First-principles data

When SO2 [C2/c] is calculated with rVV10, the mass density is 2.539 g/cc, the mean nearest-neighbor separation is 1.582 Å, the cell parameter along the b axis is 4.440 Å, the c is 4.875 Å, the β (conventional cell) is 97.59 ° and the mean distance d_avg of the 2 nearest atoms from the S site is 1.582 Å. Measurements on SO2 (phase not stated) find a density of 1.9 g/cm³.
When CaZnGeSe4 [I-4] is calculated with r2SCAN, the mass density is 4.205 g/cc, the mean nearest-neighbor separation is 2.454 Å, the a-axis lattice constant is 6.627 Å, the c is 8.882 Å and the mean distance d_avg of the 4 nearest atoms from the Ca site is 2.907 Å.
When Rb₂PtO₂ [No. 71] is calculated with r2SCAN, the mass density is 7.270 g/cc, the mean nearest-neighbor separation is 2.404 Å, the a-axis lattice constant is 3.241 Å, the cell parameter along the b axis is 6.157 Å, the c is 9.111 Å and the mean distance d_avg of the 2 nearest atoms from the O site is 2.073 Å.
We ran r2SCAN on Ga₃AlSbN₃ [No. 6] and found that its mass density is 5.274 g/cc, its mean nearest-neighbor separation is 1.996 Å, its a-axis lattice constant is 5.186 Å, its cell parameter along the b axis is 3.251 Å, its c is 7.469 Å and its β (conventional cell) is 90.95 °.
When Hf2SSeTe2 [Imm2] is calculated with PBEsol, the mass density is 7.312 g/cc, the mean nearest-neighbor separation is 2.637 Å, the a-axis lattice constant is 3.659 Å, the cell parameter along the b axis is 12.03 Å, the c is 7.460 Å and the mean distance d_avg of the 7 nearest atoms from the Hf site is 2.781 Å.
When MoAlSi [Fdd2] is calculated with r2SCAN, the mass density is 5.894 g/cc, the mean nearest-neighbor separation is 2.567 Å, the a-axis lattice constant is 4.744 Å, the cell parameter along the b axis is 8.730 Å, the c is 8.218 Å and the mean distance d_avg of the 10 nearest atoms from the Mo site is 2.678 Å.
When InGe₂Sb [No. 122] is calculated with r2SCAN (remark: doubtful: two programs disagree under PBEsol), the mass density is 5.438 g/cc.
We ran r2SCAN on KHS (potassium hydrogen sulfide) [No. 107] and found that its mass density is 1.583 g/cc, its mean nearest-neighbor separation is 1.853 Å, its a-axis lattice constant is 4.532 Å, its c is 7.369 Å and its mean distance d_avg of the 10 nearest atoms from the K site is 3.224 Å. When KHS (trigonal, R-3m) is measured, the density is 1.7 g/cm³.